crystal & symmetry & theory & energy of formation [eV per atom] & measured \\
\hline
Ba1 Nb1 S3 & No. 194 & r²SCAN+rVV10 & -1.77 & - \\
Ca3 O8 V2 & No. 12 & r2SCAN & -3.08 & Ca3 O8 V2 (R3c): formation enthalpy -3782.5 kJ/mol, or -3.0156 eV/atom (298 K) \\
Li3Fe3TiO8 & R-3m & r²SCAN+U & -2.16 & - \\
UCoB4 & Pbam & r2SCAN & -0.51 & - \\
Cl2 N2 Ti1 Zr1 & No. 11 & r²SCAN+rVV10 & -1.99 & - \\
La2Ti4O11 & C2/m & r2SCAN & -3.50 & - \\
K2LiFeI6 & P21/c & r²SCAN+rVV10 & -1.04 & - \\
LiSc2Rh & Fm-3m & r2SCAN & -0.55 & - \\
Mn2Ni2Al & I4/mmm & r2SCAN & -0.39 & - \\
Bi3 Pt2 Sn4 & No. 166 & r2SCAN & -0.22 & - \\
ordered Na₀.₈₇₅Li₀.₁₂₅ & No. 187 & r2SCAN & 0.02 & - \\
Cl7 P1 & No. 113 & r²SCAN+D4 & -0.65 & - \\